short-circuited Au/o-Hf<sub>0.5</sub>Zr<sub>0.5</sub>O<sub>2</sub>/Au heterostructure (polar Pca2_1 phase, all layers (111)-oriented), abrupt monodomain MFM stack, ordered alloy of 6 cation layers, fcc Au strained to the ferroelectric's lattice, P with respect to cubic fluorite, layers numbered from tail to head of P / r²SCAN+rVV10 (remark: not checked against measurements; the electrode is strained by up to 7.2%; an electrode reconstructed) / layer-resolved density of states at E<sub>F</sub> for cation layer 1 0.013 per eV per cation / layer-resolved density of states at E<sub>F</sub> for cation layer 2 0.00074 per eV per cation / layer-resolved density of states at E<sub>F</sub> for cation layer 3 4.4e-05 per eV per cation / layer-resolved density of states at E<sub>F</sub> for cation layer 4 8e-05 per eV per cation / layer-resolved density of states at E<sub>F</sub> for cation layer 5 0.0013 per eV per cation / layer-resolved density of states at E<sub>F</sub> for cation layer 6 0.025 per eV per cation
short-circuited Ru(0001)/Pca2_1-Hf<sub>0.5</sub>Zr<sub>0.5</sub>O<sub>2</sub>(111)/Ru(0001) heterostructure, 10 cation planes thick, ordered alloy, hcp Ru strained to fit the film, abrupt single-domain model, polarization counted from cubic fluorite, planes counted from the interface that the polarization points away from / r²SCAN+rVV10 (remark: not checked against measurements) / layer-resolved density of states at E<sub>F</sub> for cation layer 1 0.091 per eV per cation / layer-resolved density of states at E<sub>F</sub> for cation layer 2 0.0054 per eV per cation / layer-resolved density of states at E<sub>F</sub> for cation layer 3 0.00025 per eV per cation / layer-resolved density of states at E<sub>F</sub> for cation layer 4 1.7e-05 per eV per cation / layer-resolved density of states at E<sub>F</sub> for cation layer 5 9.3e-07 per eV per cation / layer-resolved density of states at E<sub>F</sub> for cation layer 6 8.4e-07 per eV per cation
a shorted capacitor of polar (Pca21) ZrO2 (001) between RuAl(110) electrodes, 8 cation planes thick, CsCl-type RuAl strained to fit the film, abrupt single-domain model, polarization counted from cubic fluorite, planes counted from the interface that the polarization points away from / r²SCAN+rVV10 (remark: not checked against measurements) / layer-resolved density of states at E<sub>F</sub> for cation layer 1 0.055 per eV per cation / layer-resolved density of states at E<sub>F</sub> for cation layer 2 0.0028 per eV per cation / layer-resolved density of states at E<sub>F</sub> for cation layer 3 0.00022 per eV per cation / layer-resolved density of states at E<sub>F</sub> for cation layer 4 1.6e-05 per eV per cation / layer-resolved density of states at E<sub>F</sub> for cation layer 5 4e-05 per eV per cation / layer-resolved density of states at E<sub>F</sub> for cation layer 6 0.00053 per eV per cation
a shorted capacitor of wurtzite GaN (0001) between Ti(0001) electrodes, 8 cation planes thick, hcp Ti strained to fit the film, single domain, planes counted from the interface that the polarization points away from / r²SCAN+rVV10 (remark: not checked against measurements; an electrode reconstructed; an interface reacted) / layer-resolved density of states at E<sub>F</sub> for cation layer 1 0.10 per eV per cation / layer-resolved density of states at E<sub>F</sub> for cation layer 2 0.0066 per eV per cation / layer-resolved density of states at E<sub>F</sub> for cation layer 3 0.00087 per eV per cation / layer-resolved density of states at E<sub>F</sub> for cation layer 4 0.00024 per eV per cation / layer-resolved density of states at E<sub>F</sub> for cation layer 5 0.00058 per eV per cation / layer-resolved density of states at E<sub>F</sub> for cation layer 6 0.0039 per eV per cation
a shorted capacitor of tetragonal (P4mm) PbTiO3 (001) between Pt(001) electrodes, 17 cation planes thick, ending in PbO, fcc Pt strained to fit the film, single domain, with Ba in place of all the outermost cations at its top interface, polarized away from the top interface, planes counted from the interface that the polarization points away from / r²SCAN+rVV10 (remark: not checked against measurements; an interface reacted) / layer-resolved density of states at E<sub>F</sub> for cation layer 1 0.022 per eV per cation / layer-resolved density of states at E<sub>F</sub> for cation layer 2 0.0028 per eV per cation / layer-resolved density of states at E<sub>F</sub> for cation layer 3 0.00029 per eV per cation / layer-resolved density of states at E<sub>F</sub> for cation layer 4 0.00011 per eV per cation / layer-resolved density of states at E<sub>F</sub> for cation layer 5 8.7e-06 per eV per cation / layer-resolved density of states at E<sub>F</sub> for cation layer 6 5.1e-06 per eV per cation
short-circuited metal-insulator-metal stack of hexagonal wurtzite AlN(0001) with IrO<sub>2</sub>-terminated SrIrO<sub>3</sub>(001) on both sides, 8 cation planes thick, cubic perovskite SrIrO3 strained to fit the film, single domain, planes counted from the interface that the polarization points away from / r²SCAN+rVV10 (remark: not checked against measurements; an electrode reconstructed; an interface reacted) / layer-resolved density of states at E<sub>F</sub> for cation layer 1 0.0030 per eV per cation / layer-resolved density of states at E<sub>F</sub> for cation layer 2 0.00034 per eV per cation / layer-resolved density of states at E<sub>F</sub> for cation layer 3 3.9e-05 per eV per cation / layer-resolved density of states at E<sub>F</sub> for cation layer 4 5.3e-06 per eV per cation / layer-resolved density of states at E<sub>F</sub> for cation layer 5 6.4e-06 per eV per cation / layer-resolved density of states at E<sub>F</sub> for cation layer 6 6.2e-05 per eV per cation
short-circuited SrRuO<sub>3</sub>/PbTiO<sub>3</sub>/SrRuO<sub>3</sub> (001) capacitor with a tetragonal P4mm film and SrO-terminated electrodes, 17 cation planes thick, ending in TiO2, cubic perovskite SrRuO3 strained to fit the film, abrupt single-domain model, with Hf in place of all the outermost cations at its top interface, polarized away from the top interface, planes counted from the interface that the polarization points away from / r²SCAN+rVV10 (remark: not checked against measurements) / layer-resolved density of states at E<sub>F</sub> for cation layer 1 0.0091 per eV per cation / layer-resolved density of states at E<sub>F</sub> for cation layer 2 0.00088 per eV per cation / layer-resolved density of states at E<sub>F</sub> for cation layer 3 0.00014 per eV per cation / layer-resolved density of states at E<sub>F</sub> for cation layer 4 3e-05 per eV per cation / layer-resolved density of states at E<sub>F</sub> for cation layer 5 5e-06 per eV per cation / layer-resolved density of states at E<sub>F</sub> for cation layer 6 1.4e-06 per eV per cation
a shorted capacitor of polar (Pca21) Hf0.5Zr0.5O2 (111) between Rh(111) electrodes, 6 cation planes thick, ordered alloy, fcc Rh strained to fit the film, abrupt single-domain model, polarization counted from cubic fluorite, polarized from bottom to top, with one O vacancy in the outermost layer at the bottom interface, one per 45 Å², neutral cell, planes counted from the interface that the polarization points away from / r²SCAN+rVV10 (remark: not checked against measurements) / layer-resolved density of states at E<sub>F</sub> for cation layer 1 0.068 per eV per cation / layer-resolved density of states at E<sub>F</sub> for cation layer 2 0.0038 per eV per cation / layer-resolved density of states at E<sub>F</sub> for cation layer 3 0.00019 per eV per cation / layer-resolved density of states at E<sub>F</sub> for cation layer 4 0.00024 per eV per cation / layer-resolved density of states at E<sub>F</sub> for cation layer 5 0.0044 per eV per cation / layer-resolved density of states at E<sub>F</sub> for cation layer 6 0.080 per eV per cation
short-circuited Ag(111)/Pca2_1-Hf<sub>0.5</sub>Zr<sub>0.5</sub>O<sub>2</sub>(001)/Ag(111) heterostructure, abrupt monodomain MFM stack, ordered alloy of 8 cation layers, fcc Ag strained to the ferroelectric's lattice, P with respect to cubic fluorite, layers numbered from tail to head of P / r²SCAN+rVV10 (remark: not checked against measurements) / layer-resolved density of states at E<sub>F</sub> for cation layer 1 0.016 per eV per cation / layer-resolved density of states at E<sub>F</sub> for cation layer 2 0.0012 per eV per cation / layer-resolved density of states at E<sub>F</sub> for cation layer 3 7.6e-05 per eV per cation / layer-resolved density of states at E<sub>F</sub> for cation layer 4 1.1e-05 per eV per cation / layer-resolved density of states at E<sub>F</sub> for cation layer 5 4.4e-05 per eV per cation / layer-resolved density of states at E<sub>F</sub> for cation layer 6 0.00051 per eV per cation
a shorted capacitor of polar (Pca21) HfO2 (111) between Ru(0001) electrodes, 6 cation planes thick, hcp Ru strained to fit the film, abrupt single-domain model, polarization counted from cubic fluorite, planes counted from the interface that the polarization points away from / r²SCAN+rVV10 (remark: not checked against measurements) / layer-resolved density of states at E<sub>F</sub> for cation layer 1 0.11 per eV per cation / layer-resolved density of states at E<sub>F</sub> for cation layer 2 0.0053 per eV per cation / layer-resolved density of states at E<sub>F</sub> for cation layer 3 0.00027 per eV per cation / layer-resolved density of states at E<sub>F</sub> for cation layer 4 0.00033 per eV per cation / layer-resolved density of states at E<sub>F</sub> for cation layer 5 0.0063 per eV per cation / layer-resolved density of states at E<sub>F</sub> for cation layer 6 0.13 per eV per cation
short-circuited Mo(110)/Pca2_1-Hf<sub>0.5</sub>Zr<sub>0.5</sub>O<sub>2</sub>(001)/Mo(110) heterostructure, 10 cation planes thick, ordered alloy, bcc Mo strained to fit the film, abrupt single-domain model, polarization counted from cubic fluorite, planes counted from the interface that the polarization points away from / r²SCAN+rVV10 (remark: not checked against measurements) / layer-resolved density of states at E<sub>F</sub> for cation layer 1 0.097 per eV per cation / layer-resolved density of states at E<sub>F</sub> for cation layer 2 0.0057 per eV per cation / layer-resolved density of states at E<sub>F</sub> for cation layer 3 0.00031 per eV per cation / layer-resolved density of states at E<sub>F</sub> for cation layer 4 2.3e-05 per eV per cation / layer-resolved density of states at E<sub>F</sub> for cation layer 5 2e-06 per eV per cation / layer-resolved density of states at E<sub>F</sub> for cation layer 6 3.7e-06 per eV per cation
wurtzite AlN(0001) capacitor with short-circuited Pt(111) electrodes, film: 12 cation layers, single domain, electrodes: FCC Pt strained to film, interfaces: abrupt, layer numbering: ascending in the direction of P / r²SCAN+rVV10 (remark: not checked against measurements; an electrode reconstructed) / layer-resolved density of states at E<sub>F</sub> for cation layer 1 0.0068 per eV per cation / layer-resolved density of states at E<sub>F</sub> for cation layer 2 0.0012 per eV per cation / layer-resolved density of states at E<sub>F</sub> for cation layer 3 0.00014 per eV per cation / layer-resolved density of states at E<sub>F</sub> for cation layer 4 1.4e-05 per eV per cation / layer-resolved density of states at E<sub>F</sub> for cation layer 5 1.9e-06 per eV per cation / layer-resolved density of states at E<sub>F</sub> for cation layer 6 7.6e-07 per eV per cation
capacitor at V = 0 (film: wurtzite Al<sub>0.67</sub>Sc<sub>0.33</sub>N (0001), both electrodes: TiN (111) with Ti termination), 8-cation-plane alloy film, zigzag-chain minority-cation order, TiN (rock salt) strained to match, abrupt contacts, single-domain state, planes indexed from the contact P points away from / r²SCAN+rVV10 (remark: not checked against measurements; the electrode is strained by up to 5.6%) / layer-resolved density of states at E<sub>F</sub> for cation layer 1 0.060 per eV per cation / layer-resolved density of states at E<sub>F</sub> for cation layer 2 0.0073 per eV per cation / layer-resolved density of states at E<sub>F</sub> for cation layer 3 0.00078 per eV per cation / layer-resolved density of states at E<sub>F</sub> for cation layer 4 0.00011 per eV per cation / layer-resolved density of states at E<sub>F</sub> for cation layer 5 0.00020 per eV per cation / layer-resolved density of states at E<sub>F</sub> for cation layer 6 0.00096 per eV per cation
FE ZrO<sub>2</sub>(111) (Pca2_1) between Si-terminated CoSi<sub>2</sub>(111) plates with no voltage across them, 6 cation planes thick, fluorite-type CoSi2 strained to fit the film, abrupt single-domain model, polarization counted from cubic fluorite, planes counted from the interface that the polarization points away from / r²SCAN+rVV10 (remark: not checked against measurements) / layer-resolved density of states at E<sub>F</sub> for cation layer 1 0.031 per eV per cation / layer-resolved density of states at E<sub>F</sub> for cation layer 2 0.0016 per eV per cation / layer-resolved density of states at E<sub>F</sub> for cation layer 3 0.00010 per eV per cation / layer-resolved density of states at E<sub>F</sub> for cation layer 4 0.00032 per eV per cation / layer-resolved density of states at E<sub>F</sub> for cation layer 5 0.0089 per eV per cation / layer-resolved density of states at E<sub>F</sub> for cation layer 6 0.14 per eV per cation
capacitor at V = 0 (film: wurtzite Zn<sub>0.67</sub>Mg<sub>0.33</sub>O (0001), both electrodes: TaN (111) with Ta termination), 8 cation planes thick, ordered alloy with zigzag chains of the rarer cation, rock-salt TaN strained to fit the film, single domain, planes counted from the interface that the polarization points away from / r²SCAN+rVV10 (remark: not checked against measurements; an interface reacted) / layer-resolved density of states at E<sub>F</sub> for cation layer 1 0.069 per eV per cation / layer-resolved density of states at E<sub>F</sub> for cation layer 2 0.0048 per eV per cation / layer-resolved density of states at E<sub>F</sub> for cation layer 3 0.00065 per eV per cation / layer-resolved density of states at E<sub>F</sub> for cation layer 4 0.00017 per eV per cation / layer-resolved density of states at E<sub>F</sub> for cation layer 5 0.00033 per eV per cation / layer-resolved density of states at E<sub>F</sub> for cation layer 6 0.0026 per eV per cation
orthorhombic (Pca2_1) Hf<sub>0.5</sub>Zr<sub>0.5</sub>O<sub>2</sub>(001) ferroelectric capacitor with Ti-terminated TiN(111) electrodes at zero bias, 8 cation planes thick, ordered alloy, at +2% biaxial strain, rock-salt TiN strained to fit the film, abrupt single-domain model, polarization counted from cubic fluorite, planes counted from the interface that the polarization points away from / r²SCAN+rVV10 (remark: not checked against measurements) / layer-resolved density of states at E<sub>F</sub> for cation layer 1 0.22 per eV per cation / layer-resolved density of states at E<sub>F</sub> for cation layer 2 0.017 per eV per cation / layer-resolved density of states at E<sub>F</sub> for cation layer 3 0.0029 per eV per cation / layer-resolved density of states at E<sub>F</sub> for cation layer 4 0.0019 per eV per cation / layer-resolved density of states at E<sub>F</sub> for cation layer 5 0.0077 per eV per cation / layer-resolved density of states at E<sub>F</sub> for cation layer 6 0.083 per eV per cation
orthorhombic (Pca2_1) Hf<sub>0.5</sub>Zr<sub>0.5</sub>O<sub>2</sub>(001) ferroelectric capacitor with Ta-terminated TaN(111) electrodes at zero bias, 8 cation planes thick, ordered alloy, rock-salt TaN strained to fit the film, abrupt single-domain model, polarization counted from cubic fluorite, polarized from bottom to top, with one O vacancy in the outermost layer at the top interface, one per 79 Å², neutral cell, planes counted from the interface that the polarization points away from / r²SCAN+rVV10 (remark: not checked against measurements; an electrode reconstructed) / layer-resolved density of states at E<sub>F</sub> for cation layer 1 0.25 per eV per cation / layer-resolved density of states at E<sub>F</sub> for cation layer 2 0.012 per eV per cation / layer-resolved density of states at E<sub>F</sub> for cation layer 3 0.0012 per eV per cation / layer-resolved density of states at E<sub>F</sub> for cation layer 4 0.00011 per eV per cation / layer-resolved density of states at E<sub>F</sub> for cation layer 5 6.4e-05 per eV per cation / layer-resolved density of states at E<sub>F</sub> for cation layer 6 0.00082 per eV per cation
wurtzite AlN(0001) capacitor with short-circuited Al(111) electrodes, 8 cation planes thick, fcc Al strained to fit the film, abrupt single-domain model, polarized from bottom to top, with one N moved from the film's outermost layer into the electrode at the bottom interface, one per 58 Å², neutral cell, planes counted from the interface that the polarization points away from / r²SCAN+rVV10 (remark: not checked against measurements; an electrode reconstructed) / layer-resolved density of states at E<sub>F</sub> for cation layer 1 0.0053 per eV per cation / layer-resolved density of states at E<sub>F</sub> for cation layer 2 0.00051 per eV per cation / layer-resolved density of states at E<sub>F</sub> for cation layer 3 5e-05 per eV per cation / layer-resolved density of states at E<sub>F</sub> for cation layer 4 8.7e-06 per eV per cation / layer-resolved density of states at E<sub>F</sub> for cation layer 5 3.5e-05 per eV per cation / layer-resolved density of states at E<sub>F</sub> for cation layer 6 0.00030 per eV per cation
CoSi<sub>2</sub>(110)/w-AlN(0001)/CoSi<sub>2</sub>(110) heterostructure under short-circuit boundary conditions, 8 cation planes thick, fluorite-type CoSi2 strained to fit the film, abrupt single-domain model, planes counted from the interface that the polarization points away from / r²SCAN+rVV10 (remark: not checked against measurements) / layer-resolved density of states at E<sub>F</sub> for cation layer 1 0.0037 per eV per cation / layer-resolved density of states at E<sub>F</sub> for cation layer 2 0.00039 per eV per cation / layer-resolved density of states at E<sub>F</sub> for cation layer 3 4.1e-05 per eV per cation / layer-resolved density of states at E<sub>F</sub> for cation layer 4 9.2e-06 per eV per cation / layer-resolved density of states at E<sub>F</sub> for cation layer 5 5e-05 per eV per cation / layer-resolved density of states at E<sub>F</sub> for cation layer 6 0.00038 per eV per cation
a shorted capacitor of polar (Pca21) Hf0.5Zr0.5O2 (001) between W(110) electrodes, 8 cation planes thick, ordered alloy, bcc W strained to fit the film, abrupt single-domain model, polarization counted from cubic fluorite, with 1/2 F added for each outermost cation at its top interface, polarized toward the top interface, planes counted from the interface that the polarization points away from / r²SCAN+rVV10 (remark: not checked against measurements) / layer-resolved density of states at E<sub>F</sub> for cation layer 1 0.10 per eV per cation / layer-resolved density of states at E<sub>F</sub> for cation layer 2 0.0051 per eV per cation / layer-resolved density of states at E<sub>F</sub> for cation layer 3 0.00027 per eV per cation / layer-resolved density of states at E<sub>F</sub> for cation layer 4 2.1e-05 per eV per cation / layer-resolved density of states at E<sub>F</sub> for cation layer 5 3e-05 per eV per cation / layer-resolved density of states at E<sub>F</sub> for cation layer 6 0.00033 per eV per cation
wurtzite AlN(0001) capacitor with Hf(0001) electrodes under short-circuit boundary conditions, 8 cation planes thick, hcp Hf strained to fit the film, single domain, planes counted from the interface that the polarization points away from / r²SCAN+rVV10 (remark: not checked against measurements; an interface reacted) / layer-resolved density of states at E<sub>F</sub> for cation layer 1 0.062 per eV per cation / layer-resolved density of states at E<sub>F</sub> for cation layer 2 0.0042 per eV per cation / layer-resolved density of states at E<sub>F</sub> for cation layer 3 0.00027 per eV per cation / layer-resolved density of states at E<sub>F</sub> for cation layer 4 3.1e-05 per eV per cation / layer-resolved density of states at E<sub>F</sub> for cation layer 5 8.1e-05 per eV per cation / layer-resolved density of states at E<sub>F</sub> for cation layer 6 0.00064 per eV per cation
shorted BaTiO<sub>3</sub>-based FeCAP (P4mm phase, (001) orientation) with Pt(001) electrodes, 21 cation planes thick, ending in BaO, fcc Pt strained to fit the film, abrupt single-domain model, planes counted from the interface that the polarization points away from / r²SCAN+rVV10 (remark: not checked against measurements) / layer-resolved density of states at E<sub>F</sub> for cation layer 1 0.013 per eV per cation / layer-resolved density of states at E<sub>F</sub> for cation layer 2 0.024 per eV per cation / layer-resolved density of states at E<sub>F</sub> for cation layer 3 0.00031 per eV per cation / layer-resolved density of states at E<sub>F</sub> for cation layer 4 0.0017 per eV per cation / layer-resolved density of states at E<sub>F</sub> for cation layer 5 1.2e-05 per eV per cation / layer-resolved density of states at E<sub>F</sub> for cation layer 6 0.00012 per eV per cation
a shorted capacitor of wurtzite Al0.67Sc0.33N (0001) between Al(111) electrodes, 8 cation planes thick, ordered alloy with zigzag chains of the rarer cation, fcc Al strained to fit the film, abrupt single-domain model, with 1/3 F added for each outermost cation at its top interface, polarized toward the top interface, planes counted from the interface that the polarization points away from / r²SCAN+rVV10 (remark: not checked against measurements; an electrode reconstructed) / layer-resolved density of states at E<sub>F</sub> for cation layer 1 0.031 per eV per cation / layer-resolved density of states at E<sub>F</sub> for cation layer 2 0.0031 per eV per cation / layer-resolved density of states at E<sub>F</sub> for cation layer 3 0.00054 per eV per cation / layer-resolved density of states at E<sub>F</sub> for cation layer 4 0.00012 per eV per cation / layer-resolved density of states at E<sub>F</sub> for cation layer 5 0.00013 per eV per cation / layer-resolved density of states at E<sub>F</sub> for cation layer 6 0.00053 per eV per cation
a shorted capacitor of polar (Pca21) ZrO2 (111) between N-ended MoN(0001) electrodes, 6 cation planes thick, NiAs-type MoN strained to fit the film, abrupt single-domain model, polarization counted from cubic fluorite, planes counted from the interface that the polarization points away from / r²SCAN+rVV10 (remark: not checked against measurements; an electrode reconstructed; the film became distorted at an interface) / layer-resolved density of states at E<sub>F</sub> for cation layer 1 0.011 per eV per cation / layer-resolved density of states at E<sub>F</sub> for cation layer 2 0.00083 per eV per cation / layer-resolved density of states at E<sub>F</sub> for cation layer 3 5.1e-05 per eV per cation / layer-resolved density of states at E<sub>F</sub> for cation layer 4 1.1e-05 per eV per cation / layer-resolved density of states at E<sub>F</sub> for cation layer 5 0.00014 per eV per cation / layer-resolved density of states at E<sub>F</sub> for cation layer 6 0.0032 per eV per cation